Task: estimate the HSE06 result for NiZrB4 (space group Cmmm).
Answer: N(E) within ~0.4 eV of E_F 0.222 states/eV per atom

Task: estimate the PET-MAD-S 1.6 (machine-learned potential) result for ZnCd4S3Se2 (space group Cm).
Answer: VRH shear modulus G 18.25 GPa, VRH-averaged elastic modulus E 49.49 GPa, Hill-averaged Poisson ratio 0.356, longitudinal sound velocity v_l (polycrystalline) 4.025 km s⁻¹, transverse acoustic velocity v_T in polycrystalline form 1.902 km s⁻¹ and θ_D from the mean sound velocity 217.0 K

Task: estimate the PBEsol result for a vanadium-for-Ti substitution (site 1 of 2) in AlTi2C (space group R3m) (1 out of 14).
Answer: N(E) within ~0.4 eV of E_F 0.441 states/eV per atom

Q: What does r2SCAN give for a (110)-oriented NiRuSc2 surface (space group Fm-3m) (6.7-Å-thick slab)?
A: The calculated E_gap is 0.00 eV.

Task: estimate the PBEsol result for InAu5Cu3 (space group Imm2).
Answer: formation energy -0.05 eV atom⁻¹

Task: estimate the vdW-DF-cx result for ZrPdSi (space group Pnma).
Answer: calculated E_LUMO − E_HOMO 0.000 eV

Task: estimate the HSE06 result for an Er-for-In substitution in cubic indium(III) nitride (1 out of 16).
Answer: calculated width of the largest electronic gap close to E_F 0.827 eV, calculated E_LUMO − E_HOMO 0.827 eV, total magnetization of the cell 3 μ_B and largest atomic spin magnetic moment 2.975 μ_B
As measured, undoped InN (zincblende, F-43m) has a band gap of 0.61 eV (direct).

Task: estimate the mBEEF result for MgCdSTe (space group I212121).
Answer: calculated width of the largest electronic gap close to E_F 1.957 eV and calculated E_LUMO − E_HOMO 1.957 eV

Q: What does SG4 give for a (110)-oriented Sn4Zn surface (space group Ccce) (11.3-Å-thick slab)?
A: The N(E) within ~0.2 eV of E_F is 0.392 states/eV per atom.

Task: estimate the HSE06 result for Au substituting for Pd in Ba4Pd3 (space group I-43d) (1 in 12).
Answer: N(E) within ~0.4 eV of E_F 0.501 states/eV per atom

Task: estimate the BEEF-vdW result for a (11-20)-oriented BiTlLiCs surface (space group R3m) (7.3-Å-thick slab).
Answer: IP 3.34 eV

Q: What does rVV10 give for a free-standing 2D crystal of Mo2WS5Te (space group Cm) (number of layers: 1) (remark: doubtful)?
A: The conduction band minimum below the vacuum level is 3.84 eV.

Q: What does PBEsol give for the (100) surface of UCu2Ge2 (space group I4/mmm) (6.0 Å film)?
A: The N(E) within ~0.2 eV of E_F is 1.678 states/eV per atom, the degree of spin polarisation around E_F is 66.20 % and the largest atomic spin magnetic moment is 2.460 μ_B.

Q: What does MS1 give for Ni4K2TeSe3 (space group Amm2) (remark: doubtful: it includes the strain energy of another functional's geometry)?
A: The formation energy is -0.46 eV atom⁻¹.

Task: estimate the BEEF-vdW result for In substituting for Si in Nb4SiC2 (space group Cmcm) (1 in 6).
Answer: N(E) within ~0.4 eV of E_F 0.426 states/eV per atom

Task: estimate the r2SCAN+D3(BJ) result for a P-for-Se substitution (site 5 of 5) in Ga8Te3Se5 (space group P3m1) (20% P-doped).
Answer: lattice parameter along the a axis 3.874 Å, c-axis lattice parameter 32.12 Å, ⟨d⟩ from the doped site to its 3 NNs 2.324 Å and change in cell volume per atom -2.180 %

Q: What does PBEsol give for Cr substituting for Mg in MgSiO3 post-perovskite (space group Cmcm) (1 in 12)?
A: The calculated E_LUMO − E_HOMO is 0.618 eV.

Task: estimate the HSE06 result for Pd4Sn (space group Fdd2).
Answer: calculated E_gap 0.00 eV

Task: estimate the WC result for triiron silicide (Fe3Si) (space group Fm-3m).
Answer: N(E) within ~0.4 eV of E_F 0.929 states/eV per atom, degree of spin polarisation around E_F 23.67 % and largest atomic spin magnetic moment 2.441 μ_B
When it is measured, the ordered moment is 2.2 μB (D0_3 (AlFe3 type), for Fe, 0 K, C site).

Q: What does r2SCAN give for a neutral Pt vacancy (4-fold site) in AuPt3Sr2Ge4 (space group P-4m2) (cell size N_atoms = 30)?
A: The N(E) within ~0.4 eV of E_F is 0.413 states/eV per atom.

Q: What does LDA give for Zn2CuAg (space group Imma)?
A: The mean atomic volume is 13.6 Å³/atom.

Q: What does PET-OMat-S (machine-learned potential) give for Ga2CuAu4Sr (space group R-3m)?
A: The lowest ω_opt(Γ) (< 0 if imaginary) is 25.20 cm⁻¹.

Q: What does GAM give for Pt substituting for Ni in HfZrNi2Ge4 (space group P4mm) (1 in 8)?
A: The substitutional energy is -0.02 eV.

Task: estimate the PBEsol result for a neutral P vacancy (site 2 of 4) in InGa6P4As3 (space group Cm) (42-atom cell).
Answer: calculated E_LUMO − E_HOMO 0.000 eV